First-principles data

Formula, Space group, Case, Theory, Centre-to-centre vertical distance between the film's highest and lowest atoms other than hydrogen [Å], Minimum interatomic distance excluding H atoms [Å]
SnGe5, "Cmc21, No. 36", "(1 0 0) slab, 12.3 Å film, hydrogen-capped", r²SCAN, 10.37, 2.428